Relaxed structures from a DFT study of these cases:
- tricarbonyl(trimethylenemethane)ruthenium adsorbed on a full inhibitor layer of 1-octanethiol (bound by OctSH → C8H17S* + ½ H2; 5.6 per nm²) on bare TiN(100)
- the reaction Ru(tmm)(CO)3 → Ru(tmm)(CO)2* + CO* (Ru(tmm)(CO)3 = tricarbonyl(trimethylenemethane)ruthenium) at a full inhibitor layer of 1-octanethiol (bound by OctSH → C8H17S* + ½ H2; 5.6 per nm²) on bare TiN(100)
- the reaction [C8H17S]* + Ru(tmm)(CO)3 → [C8H17S]Ru(tmm)(CO)2* + CO (Ru(tmm)(CO)3 = tricarbonyl(trimethylenemethane)ruthenium) at a full inhibitor layer of 1-octanethiol (bound by OctSH → C8H17S* + ½ H2; 5.6 per nm²) on bare TiN(100)
- tricarbonyl(trimethylenemethane)ruthenium adsorbed on a full inhibitor layer of 1-octanethiol (bound by OctSH → C8H17S* + ½ H2; 5.6 per nm²), less one molecule per cell, on bare TiN(100)
- the reaction Ru(tmm)(CO)3 → Ru(tmm)(CO)2* + CO* (Ru(tmm)(CO)3 = tricarbonyl(trimethylenemethane)ruthenium) at a full inhibitor layer of 1-octanethiol (bound by OctSH → C8H17S* + ½ H2; 5.6 per nm²), less one molecule per cell, on bare TiN(100)
- the reaction [C8H17S]* + Ru(tmm)(CO)3 → [C8H17S]Ru(tmm)(CO)2* + CO (Ru(tmm)(CO)3 = tricarbonyl(trimethylenemethane)ruthenium) at a full inhibitor layer of 1-octanethiol (bound by OctSH → C8H17S* + ½ H2; 5.6 per nm²), less one molecule per cell, on bare TiN(100)

They can include metastable forms and reference structures, such as a clean host or a free molecule. Learned potentials proposed many of the starting structures, and made any amorphous part.

A slab (C72H153N80S9Ti80), relaxed in r2SCAN+rVV10 with the first 80 atoms held:
394
Lattice="13.3585 0 0 0 13.3585 0 0 0 32.5" pbc="T T F"
N 0 0 6
N 6.679 0 6
Ti 4.676 0.668 6
Ti 11.355 0.668 6
N 2.672 1.336 6
N 9.351 1.336 6
Ti 0.668 2.004 6
Ti 7.347 2.004 6
N 5.343 2.672 6
N 12.023 2.672 6
Ti 3.34 3.34 6
Ti 10.019 3.34 6
N 1.336 4.008 6
N 8.015 4.008 6
Ti 6.011 4.676 6
Ti 12.691 4.676 6
N 4.008 5.343 6
N 10.687 5.343 6
Ti 2.004 6.011 6
Ti 8.683 6.011 6
N 0 6.679 6
N 6.679 6.679 6
Ti 4.676 7.347 6
Ti 11.355 7.347 6
N 2.672 8.015 6
N 9.351 8.015 6
Ti 0.668 8.683 6
Ti 7.347 8.683 6
N 5.343 9.351 6
N 12.023 9.351 6
Ti 3.34 10.019 6
Ti 10.019 10.019 6
N 1.336 10.687 6
N 8.015 10.687 6
Ti 6.011 11.355 6
Ti 12.691 11.355 6
N 4.008 12.023 6
N 10.687 12.023 6
Ti 2.004 12.691 6
Ti 8.683 12.691 6
Ti 0 0 8.112
Ti 6.679 0 8.112
N 4.676 0.668 8.112
N 11.355 0.668 8.112
Ti 2.672 1.336 8.112
Ti 9.351 1.336 8.112
N 0.668 2.004 8.112
N 7.347 2.004 8.112
Ti 5.343 2.672 8.112
Ti 12.023 2.672 8.112
N 3.34 3.34 8.112
N 10.019 3.34 8.112
Ti 1.336 4.008 8.112
Ti 8.015 4.008 8.112
N 6.011 4.676 8.112
N 12.691 4.676 8.112
Ti 4.008 5.343 8.112
Ti 10.687 5.343 8.112
N 2.004 6.011 8.112
N 8.683 6.011 8.112
Ti 0 6.679 8.112
Ti 6.679 6.679 8.112
N 4.676 7.347 8.112
N 11.355 7.347 8.112
Ti 2.672 8.015 8.112
Ti 9.351 8.015 8.112
N 0.668 8.683 8.112
N 7.347 8.683 8.112
Ti 5.343 9.351 8.112
Ti 12.023 9.351 8.112
N 3.34 10.019 8.112
N 10.019 10.019 8.112
Ti 1.336 10.687 8.112
Ti 8.015 10.687 8.112
N 6.011 11.355 8.112
N 12.691 11.355 8.112
Ti 4.008 12.023 8.112
Ti 10.687 12.023 8.112
N 2.004 12.691 8.112
N 8.683 12.691 8.112
N 6.677 0.002 10.237
Ti 4.651 0.655 10.227
Ti 11.357 0.679 10.235
Ti 0.661 1.992 10.238
Ti 7.371 2.014 10.235
N 5.346 2.668 10.235
Ti 10.004 3.331 10.234
Ti 3.331 3.355 10.205
Ti 6.002 4.689 10.218
Ti 12.702 4.678 10.225
Ti 1.988 6.01 10.233
Ti 8.695 6.005 10.234
Ti 11.342 7.339 10.236
Ti 4.681 7.36 10.224
Ti 0.681 8.691 10.228
Ti 7.337 8.668 10.233
Ti 3.327 10.024 10.243
Ti 10.034 10.02 10.224
Ti 6.018 11.339 10.208
Ti 12.677 11.351 10.239
Ti 2.018 12.698 10.228
Ti 8.69 12.675 10.218
N 2.668 1.345 10.27
N 9.351 1.327 10.268
N 12.018 2.678 10.274
N 1.334 4 10.266
N 8.008 4.012 10.268
N 10.69 5.331 10.27
N 3.998 5.36 10.261
N 6.683 6.672 10.267
N 13.352 6.689 10.27
N 2.675 8.012 10.27
N 9.345 8.018 10.269
N 12.028 9.341 10.267
N 5.336 9.356 10.269
N 1.33 10.699 10.274
N 8.022 10.67 10.258
N 4.013 12.016 10.269
N 10.686 12.03 10.27
N 0.002 13.351 10.27
Ti 6.678 0.001 12.224
Ti 5.349 2.67 12.221
N 3.396 3.38 12.222
N 6.076 11.372 12.235
N 11.407 0.693 12.29
N 0.61 1.974 12.308
N 9.946 3.3 12.292
N 5.938 4.651 12.256
N 12.753 4.704 12.251
N 1.941 5.98 12.295
N 8.74 6.038 12.281
N 11.29 7.309 12.291
N 4.73 7.376 12.262
N 7.282 8.644 12.285
N 0.727 8.714 12.265
N 3.281 9.992 12.309
N 10.078 10.045 12.263
N 12.621 11.319 12.286
N 8.621 12.64 12.261
N 2.076 12.726 12.27
N 4.681 0.671 12.395
Ti 9.341 1.323 12.384
Ti 2.68 1.356 12.376
N 7.339 1.999 12.429
Ti 12.019 2.69 12.378
Ti 1.359 3.979 12.372
Ti 8.003 4.012 12.379
Ti 10.701 5.321 12.373
Ti 3.986 5.384 12.363
Ti 6.69 6.642 12.366
Ti 13.351 6.703 12.373
Ti 2.687 7.997 12.385
Ti 9.341 8.036 12.372
Ti 12.036 9.33 12.377
Ti 5.334 9.387 12.37
Ti 8.035 10.649 12.365
Ti 1.329 10.719 12.373
Ti 4.031 12.016 12.387
Ti 10.667 12.056 12.366
Ti 0.009 13.347 12.38
S 10.096 0.191 14.539
S 2.343 2.806 14.499
S 11.627 4.151 14.507
S 7.516 5.332 14.515
S 3.564 6.807 14.538
S 12.893 8.155 14.525
S 8.868 9.477 14.514
S 4.919 10.909 14.524
S 0.815 12.205 14.512
H 5.515 4.001 14.842
H 6.894 8.185 15.02
H 10.935 6.882 15.149
H 2.927 9.7 15.118
H 12.168 10.978 15.103
H 8.094 12.285 15.076
H 0.423 1.548 15.233
H 9.7 2.885 15.208
H 1.64 5.48 15.164
C 6.22 4.526 15.503
C 7.557 8.839 15.599
C 12.861 11.635 15.641
C 8.748 12.97 15.629
C 1.151 2.201 15.725
C 10.4 3.56 15.709
C 2.292 6.187 15.689
C 11.611 7.564 15.678
C 3.618 10.354 15.664
H 8.154 0.483 15.925
H 6.96 9.694 15.921
H 7.305 2.739 16.034
H 9.831 4.431 16.044
H 5.645 5.317 15.988
H 1.674 7.042 15.97
H 11.023 8.437 15.97
H 3.054 11.239 15.964
H 12.297 12.517 15.953
H 0.609 3.074 16.097
H 8.717 7.236 16.428
H 2.363 0.586 16.457
H 11.585 1.962 16.51
C 6.816 3.583 16.536
H 0.634 10.021 16.463
H 9.913 11.404 16.502
H 3.413 4.602 16.598
H 12.738 5.971 16.572
H 4.754 8.763 16.559
C 8.136 8.091 16.788
C 0.133 10.923 16.824
C 9.346 12.275 16.847
C 1.86 1.474 16.857
C 11.081 2.862 16.876
C 2.928 5.533 16.91
C 12.23 6.887 16.891
C 4.176 9.633 16.882
H 5.022 2.483 17.036
H 7.608 4.114 17.078
H 6.337 6.984 17.2
H 0.913 11.57 17.242
H 2.641 2.124 17.268
H 11.86 3.518 17.284
H 3.717 6.188 17.301
H 13.002 7.544 17.309
H 2.433 8.453 17.258
H 8.833 8.747 17.322
H 10.069 12.952 17.317
H 4.861 10.304 17.415
H 7.607 11.137 17.442
C 5.788 3.084 17.543
H 0.119 0.42 17.563
H 9.317 1.844 17.578
H 1.113 4.618 17.637
H 10.438 5.897 17.575
H 11.744 9.881 17.556
C 7.057 7.606 17.748
C 3.034 9.197 17.792
H 2.376 10.056 17.949
C 12.519 10.557 17.939
C 8.328 11.83 17.893
C 0.898 1.078 17.968
C 10.103 2.493 17.982
H 5.267 3.95 17.968
C 1.927 5.244 18.024
C 11.209 6.566 17.978
H 6.487 8.465 18.122
H 7.746 12.693 18.243
H 6.861 1.365 18.281
H 0.377 1.974 18.328
H 9.594 3.399 18.334
H 1.459 6.182 18.347
H 10.684 7.486 18.267
H 11.994 11.457 18.284
H 8.166 5.95 18.558
C 6.418 2.287 18.677
H 9.62 10.321 18.716
H 11.276 0.89 18.815
H 0.385 8.992 18.761
H 2.081 12.836 18.8
H 3.021 3.612 18.901
H 12.336 4.999 18.932
C 7.618 6.826 18.926
C 1.585 0.396 19.143
H 7.252 2.865 19.095
H 4.155 7.85 19.068
C 13.244 9.905 19.109
C 9.015 11.161 19.08
C 10.775 1.803 19.161
C 2.563 4.553 19.226
C 11.833 5.932 19.214
C 3.427 8.664 19.163
H 4.621 1.344 19.406
H 5.797 5.776 19.4
H 8.36 7.444 19.449
H 0.691 10.571 19.446
H 2.385 1.047 19.518
H 9.729 11.867 19.525
H 11.574 2.449 19.552
H 3.385 5.174 19.609
H 12.624 6.591 19.596
H 2.538 8.224 19.633
H 7.342 9.965 19.719
C 5.443 1.958 19.797
H 4.968 10.063 19.774
H 8.994 0.838 19.886
H 10.023 5.019 19.941
C 6.552 6.382 19.918
H 13.178 12.79 19.913
H 0.75 3.663 19.969
H 11.566 8.877 19.986
H 3.332 10.645 19.978
H 4.984 2.891 20.149
C 3.964 9.753 20.086
C 8.072 10.655 20.163
C 0.629 0.074 20.283
C 9.809 1.457 20.284
C 10.834 5.649 20.329
H 6.022 7.268 20.292
C 12.363 9.563 20.299
C 1.581 4.267 20.356
H 0.147 1.002 20.615
H 9.333 2.379 20.647
H 10.357 6.589 20.638
H 7.49 11.494 20.568
H 6.489 0.281 20.661
H 7.586 4.68 20.734
H 1.134 5.208 20.7
H 11.857 10.469 20.657
H 9.348 9.083 20.886
C 6.092 1.253 20.981
C 7.11 5.6 21.099
H 0.287 8.02 21.078
H 1.749 11.811 21.147
H 10.936 13.17 21.095
H 2.663 2.605 21.19
H 11.915 4.025 21.237
H 6.96 1.837 21.312
C 8.804 9.945 21.296
C 13.156 8.936 21.439
C 10.462 0.735 21.454
C 2.216 3.545 21.537
C 11.455 4.972 21.544
C 1.307 12.764 21.469
H 7.908 6.182 21.575
C 3.995 9.352 21.554
H 5.261 4.665 21.658
H 4.656 8.485 21.688
H 0.611 9.614 21.726
H 9.573 10.612 21.708
H 2.149 0.028 21.8
H 4.295 0.442 21.827
H 11.279 1.351 21.854
H 3.046 4.148 21.927
H 12.276 5.591 21.928
H 2.996 9.014 21.86
H 7.073 8.88 21.996
C 6.06 5.241 22.14
H 5.408 10.867 22.098
C 5.142 1.056 22.154
H 8.659 13.164 22.158
H 0.415 2.64 22.284
H 9.621 4.117 22.267
H 12.888 11.903 22.31
H 4.722 2.028 22.435
H 11.481 7.962 22.364
C 7.892 9.475 22.42
H 3.743 11.317 22.385
H 5.59 6.16 22.51
C 4.45 10.483 22.465
C 9.484 0.398 22.572
C 0.376 12.513 22.645
C 1.242 3.249 22.67
C 10.457 4.705 22.663
C 12.316 8.605 22.664
H 9.03 1.327 22.941
H 7.422 10.348 22.888
H 13.305 0.109 22.974
H 7.079 3.513 22.963
H 0.789 4.186 23.012
H 10.023 5.657 22.992
H 9.078 7.772 23.043
H 11.863 9.527 23.049
H 6.231 12.806 23.123
C 6.631 4.449 23.309
C 5.799 0.42 23.371
H 0.209 6.996 23.404
H 10.57 12.066 23.388
H 2.328 1.58 23.533
C 8.621 8.663 23.481
H 1.485 10.865 23.511
H 11.493 3.023 23.561
C 10.126 13.006 23.729
H 6.606 1.05 23.754
C 1.896 2.535 23.845
H 7.412 5.017 23.821
C 13.118 7.926 23.765
C 1.071 11.83 23.815
C 11.068 3.986 23.858
H 9.421 9.247 23.942
C 4.582 10.057 23.918
H 5.862 4.199 24.043
H 5.313 9.25 24.023
H 0.573 8.568 24.113
H 10.923 0.237 24.188
H 5.081 0.268 24.18
H 1.901 12.437 24.188
H 2.706 3.137 24.267
H 11.874 4.575 24.302
H 7.945 8.336 24.274
H 3.628 9.687 24.304
H 9.396 12.766 24.506
H 1.18 2.332 24.643
H 10.324 3.796 24.634
H 12.493 7.681 24.627
H 4.902 10.882 24.557
H 0.385 11.653 24.646

A slab (C79H159N80O3RuS9Ti80), relaxed in r2SCAN+rVV10 with the first 80 atoms held:
411
Lattice="13.3585 0 0 0 13.3585 0 0 0 35" pbc="T T F"
N 0 0 6
N 6.679 0 6
Ti 4.676 0.668 6
Ti 11.355 0.668 6
N 2.672 1.336 6
N 9.351 1.336 6
Ti 0.668 2.004 6
Ti 7.347 2.004 6
N 5.343 2.672 6
N 12.023 2.672 6
Ti 3.34 3.34 6
Ti 10.019 3.34 6
N 1.336 4.008 6
N 8.015 4.008 6
Ti 6.011 4.676 6
Ti 12.691 4.676 6
N 4.008 5.343 6
N 10.687 5.343 6
Ti 2.004 6.011 6
Ti 8.683 6.011 6
N 0 6.679 6
N 6.679 6.679 6
Ti 4.676 7.347 6
Ti 11.355 7.347 6
N 2.672 8.015 6
N 9.351 8.015 6
Ti 0.668 8.683 6
Ti 7.347 8.683 6
N 5.343 9.351 6
N 12.023 9.351 6
Ti 3.34 10.019 6
Ti 10.019 10.019 6
N 1.336 10.687 6
N 8.015 10.687 6
Ti 6.011 11.355 6
Ti 12.691 11.355 6
N 4.008 12.023 6
N 10.687 12.023 6
Ti 2.004 12.691 6
Ti 8.683 12.691 6
Ti 0 0 8.112
Ti 6.679 0 8.112
N 4.676 0.668 8.112
N 11.355 0.668 8.112
Ti 2.672 1.336 8.112
Ti 9.351 1.336 8.112
N 0.668 2.004 8.112
N 7.347 2.004 8.112
Ti 5.343 2.672 8.112
Ti 12.023 2.672 8.112
N 3.34 3.34 8.112
N 10.019 3.34 8.112
Ti 1.336 4.008 8.112
Ti 8.015 4.008 8.112
N 6.011 4.676 8.112
N 12.691 4.676 8.112
Ti 4.008 5.343 8.112
Ti 10.687 5.343 8.112
N 2.004 6.011 8.112
N 8.683 6.011 8.112
Ti 0 6.679 8.112
Ti 6.679 6.679 8.112
N 4.676 7.347 8.112
N 11.355 7.347 8.112
Ti 2.672 8.015 8.112
Ti 9.351 8.015 8.112
N 0.668 8.683 8.112
N 7.347 8.683 8.112
Ti 5.343 9.351 8.112
Ti 12.023 9.351 8.112
N 3.34 10.019 8.112
N 10.019 10.019 8.112
Ti 1.336 10.687 8.112
Ti 8.015 10.687 8.112
N 6.011 11.355 8.112
N 12.691 11.355 8.112
Ti 4.008 12.023 8.112
Ti 10.687 12.023 8.112
N 2.004 12.691 8.112
N 8.683 12.691 8.112
N 6.675 0.005 10.222
Ti 11.354 0.678 10.209
Ti 0.652 1.995 10.244
Ti 3.342 3.346 10.228
Ti 10.003 3.334 10.232
Ti 5.999 4.689 10.228
Ti 12.696 4.678 10.219
Ti 1.986 6.004 10.233
Ti 8.687 6.023 10.219
Ti 11.338 7.337 10.229
Ti 4.688 7.353 10.221
Ti 0.677 8.686 10.217
Ti 7.33 8.678 10.223
Ti 3.328 10.022 10.239
Ti 10.025 10.013 10.207
Ti 12.695 11.344 10.223
Ti 6.029 11.37 10.242
Ti 2.024 12.704 10.233
Ti 8.657 12.698 10.242
Ti 4.692 0.662 10.281
N 2.675 1.346 10.287
N 9.347 1.334 10.276
Ti 7.352 1.983 10.277
N 5.349 2.673 10.261
N 12.013 2.678 10.28
N 1.334 3.997 10.262
N 8.005 4.011 10.268
N 10.683 5.334 10.259
N 3.998 5.354 10.268
N 6.681 6.678 10.259
N 13.348 6.685 10.27
N 2.675 8.008 10.263
N 9.342 8.022 10.272
N 12.025 9.338 10.256
N 5.336 9.36 10.26
N 1.335 10.696 10.266
N 8.019 10.681 10.264
N 4.018 12.019 10.288
N 10.684 12.025 10.251
N 0.005 13.349 10.265
N 11.394 0.665 12.229
N 12.734 4.692 12.249
N 0.721 8.705 12.249
N 10.074 10.033 12.233
N 0.592 1.957 12.294
Ti 5.359 2.693 12.308
N 9.964 3.318 12.292
N 3.385 3.384 12.263
Ti 8.001 4.026 12.315
N 5.971 4.684 12.29
N 1.926 5.974 12.286
N 8.723 6.028 12.262
N 11.285 7.314 12.288
N 4.731 7.375 12.258
N 7.296 8.663 12.296
N 3.262 9.984 12.285
N 6.062 11.34 12.25
N 12.621 11.305 12.258
Ti 10.672 12.037 12.281
N 2.063 12.72 12.269
N 8.704 12.656 12.296
N 4.663 0.683 12.389
Ti 9.357 1.337 12.427
Ti 2.669 1.368 12.394
N 7.362 2.036 12.408
Ti 11.985 2.691 12.376
Ti 1.336 3.989 12.378
Ti 10.687 5.344 12.383
Ti 3.987 5.381 12.367
Ti 6.689 6.671 12.416
Ti 13.336 6.7 12.37
Ti 2.676 7.999 12.368
Ti 9.33 8.046 12.36
Ti 12.036 9.33 12.364
Ti 5.342 9.368 12.373
Ti 1.32 10.709 12.374
Ti 8.035 10.663 12.392
Ti 4.027 11.998 12.403
Ti 0.009 13.335 12.373
Ti 6.716 13.353 12.364
S 2.102 2.905 14.53
S 11.557 4.476 14.55
S 3.521 6.836 14.506
S 12.906 8.252 14.509
S 4.873 10.673 14.506
S 0.781 12.117 14.5
C 6.942 13.032 14.455
S 10.438 0.701 14.615
O 5.535 2.953 14.609
S 7.567 5.952 14.635
S 8.942 9.772 14.552
O 3.346 13.328 14.913
H 0.105 1.632 15.077
H 1.537 5.616 15.177
H 2.904 9.432 15.178
H 12.183 10.846 15.196
H 10.91 7.142 15.31
C 5.653 2.195 15.486
H 9.594 3.459 15.521
H 7.022 8.694 15.521
C 4.218 0.154 15.639
C 0.748 2.338 15.615
O 7.153 12.775 15.565
C 2.236 6.296 15.676
C 11.643 7.826 15.75
C 3.58 10.14 15.668
C 12.875 11.551 15.668
H 0.146 3.22 15.843
H 5.59 5.155 15.77
C 10.34 4.18 15.872
C 7.741 9.437 15.878
H 2.997 11.029 15.918
H 12.307 12.444 15.927
C 6.407 5.828 16.035
H 1.674 7.191 15.954
H 11.116 8.755 15.985
H 9.813 5.12 16.051
H 7.189 10.362 16.06
C 9.626 0.728 16.241
H 8.56 0.928 16.157
H 5.957 6.814 16.188
H 9.691 11.927 16.482
H 1.878 0.821 16.608
H 3.348 4.711 16.608
H 4.716 8.604 16.644
H 0.662 9.997 16.608
Ru 5.57 0.824 16.737
H 12.725 6.262 16.737
H 10.053 1.574 16.772
C 1.331 1.727 16.876
H 11.526 2.73 16.903
C 2.855 5.645 16.904
C 4.208 9.536 16.915
C 0.193 10.944 16.894
C 12.288 7.232 16.994
H 8.873 7.978 16.967
C 11.039 3.683 17.128
H 7.56 4.374 17.116
C 8.441 8.968 17.143
C 9.912 12.833 17.058
H 1.007 11.611 17.208
H 2.06 2.439 17.272
C 7.114 5.359 17.297
H 3.636 6.304 17.3
H 13.121 7.875 17.302
H 4.98 10.218 17.288
H 10.98 12.814 17.276
H 11.85 4.371 17.39
H 9.282 9.638 17.361
H 7.948 6.034 17.525
H 12.929 0.7 17.614
H 1.071 4.671 17.637
H 2.427 8.577 17.675
H 11.763 10.109 17.776
H 10.467 6.466 17.864
C 0.338 1.394 17.984
H 9.198 2.989 18.02
C 1.836 5.369 18.005
C 3.2 9.273 18.027
H 6.638 8.299 18.114
C 12.61 10.74 18.075
H 8.084 12.658 18.142
H 3.34 1.186 18.244
C 4.301 1.665 18.209
H 4.3 2.746 18.197
H 1.307 6.297 18.247
C 11.319 7.089 18.165
H 13.174 2.303 18.292
C 10.103 3.529 18.325
H 5.374 4.562 18.263
C 7.504 8.93 18.346
H 2.678 10.206 18.271
H 10.899 8.071 18.408
H 12.18 11.706 18.354
C 9.134 12.875 18.36
C 6.171 5.279 18.492
H 7.101 9.937 18.522
C 6.635 1.659 18.573
H 6.611 2.736 18.56
H 9.761 4.517 18.648
H 5.662 6.24 18.627
C 5.333 12.93 18.628
H 9.174 0.547 18.727
H 4.361 12.456 18.709
C 5.416 0.98 18.808
H 7.571 1.196 18.821
H 6.19 12.303 18.841
H 1.578 13.239 18.895
H 3.022 3.896 19.028
H 4.39 7.794 19.03
H 0.352 9.168 19.064
C 1.048 0.796 19.196
H 11.045 1.791 19.175
H 12.357 5.499 19.182
H 9.75 10.965 19.184
C 2.477 4.814 19.269
C 3.856 8.717 19.284
C 13.29 10.151 19.304
C 11.968 6.497 19.411
H 8.584 7.421 19.422
H 1.821 1.5 19.528
C 10.748 2.797 19.496
C 9.609 12.002 19.506
H 7.595 4.096 19.593
H 3.232 5.523 19.63
C 8.17 8.417 19.616
H 4.624 9.42 19.63
H 0.788 10.784 19.572
H 12.845 7.101 19.68
H 11.679 3.307 19.778
C 6.859 4.88 19.795
H 10.594 12.356 19.831
H 9.031 9.05 19.864
H 0.718 3.826 20.021
H 2.109 7.736 20.069
H 12.72 13.161 20.106
H 7.436 5.724 20.183
H 11.483 9.438 20.232
H 10.132 5.854 20.338
C 0.164 0.494 20.393
H 8.906 2.2 20.432
H 5.288 3.569 20.428
C 1.496 4.509 20.391
C 2.885 8.431 20.42
H 7.709 11.552 20.417
C 12.362 10.036 20.507
C 11.036 6.413 20.614
H 6.368 7.721 20.558
H 13.028 1.417 20.714
C 9.844 2.695 20.717
H 0.976 5.428 20.682
H 2.362 9.353 20.693
C 8.644 12.06 20.687
C 7.231 8.346 20.815
H 11.977 11.029 20.76
C 5.894 4.374 20.86
H 10.691 7.418 20.879
H 8.371 13.107 20.879
H 9.562 3.703 21.04
H 6.824 9.344 21.023
H 5.187 5.166 21.134
H 2.667 2.963 21.326
H 1.396 12.312 21.262
H 4.12 6.949 21.365
H 0.029 8.431 21.517
H 10.737 0.93 21.569
H 4.689 1.82 21.645
C 2.164 3.896 21.614
H 11.999 4.743 21.57
C 0.949 13.269 21.562
C 3.561 7.849 21.653
C 13.01 9.435 21.746
H 1.791 0.575 21.796
H 7.428 3.212 21.795
C 11.671 5.757 21.833
H 8.327 6.811 21.846
H 9.523 10.419 21.759
C 10.467 1.946 21.886
H 2.958 4.566 21.967
H 4.311 8.557 22.025
H 0.532 10.03 22.019
C 9.2 11.446 21.961
C 6.61 3.868 22.106
H 12.584 6.303 22.106
C 7.89 7.791 22.071
H 11.412 2.432 22.166
H 6.17 1.125 22.291
H 10.107 11.99 22.255
H 0.386 2.974 22.384
H 1.833 6.807 22.39
H 8.735 8.43 22.359
C 5.297 1.733 22.548
H 7.079 4.717 22.618
H 11.17 8.8 22.65
H 12.599 12.441 22.566
H 8.632 1.36 22.838
C 1.194 3.619 22.754
H 9.822 5.175 22.754
C 2.594 7.498 22.775
H 7.311 10.9 22.822
C 0.107 13.066 22.815
H 6.093 7.015 22.942
C 12.066 9.361 22.94
C 10.747 5.689 23.041
H 13.059 0.673 23.133
C 9.566 1.866 23.112
C 5.726 3.096 23.083
H 0.716 4.558 23.052
H 2.054 8.399 23.08
C 8.213 11.446 23.121
C 6.934 7.646 23.248
H 11.718 10.37 23.188
H 4.712 1.18 23.286
H 4.841 3.691 23.333
H 10.448 6.702 23.328
H 7.891 12.475 23.324
H 9.28 2.879 23.42
H 6.502 8.626 23.488
H 2.34 2.035 23.69
H 3.825 5.974 23.712
H 1.292 11.463 23.67
H 10.524 0.132 23.993
C 1.85 2.973 23.965
H 6.274 2.953 24.021
H 11.664 3.961 23.98
C 3.277 6.88 23.987
H 13.045 7.711 23.954
C 0.884 12.434 23.961
C 11.369 4.981 24.238
C 12.689 8.721 24.173
H 9.128 9.806 24.202
C 10.219 1.141 24.28
H 7.983 6.056 24.287
H 1.723 13.067 24.261
H 2.612 3.628 24.394
H 3.997 7.574 24.428
C 8.792 10.828 24.387
C 7.585 7.054 24.49
H 0.186 9.301 24.528
H 11.115 1.668 24.619
H 12.264 5.504 24.584
H 1.121 2.752 24.748
H 9.655 11.396 24.743
H 2.555 6.61 24.761
H 8.417 7.672 24.836
H 0.252 12.281 24.839
H 11.971 8.652 24.993
H 9.541 1.055 25.132
H 10.671 4.926 25.077
H 8.058 10.797 25.195
H 6.871 6.966 25.312
